First-principles data

When Ti₈Ta₂Al₄C₅Cl in Cm (distant pair) is calculated with r²SCAN+SOC, the density of states within about 0.4 eV of the Fermi level is 0.408 states/eV per atom.